We ran HISS on Mg on Ga's site with added H near the interface of pseudomorphic Al0.25Ga0.75N on GaN(0001) (4.0 Å into the Al0.25Ga0.75N from interface 1, the Ga face, (0001), of GaN against Al0.25Ga0.75N) (remark: one site in one model; shallow levels aren't counted) and found that its charge state stable throughout the band gap of GaN is 0.00 e.
We ran HSE06 + one-dimensional multiphonon theory on Y on Zr's site in ZrSiO4 in I41/amd (net spin 1 μB at charge 0 and 0 μB at charge -1) (remark: the carrier changes its orbital on the way; depends on the cell's size; from an extrapolated curve; other routes probably dominate; such values missed their lab check badly, and real capture can be far faster) and found that its hole-capture cross section of the -1 charge state at 150 K, direct multiphonon process is 1.3e-15 cm².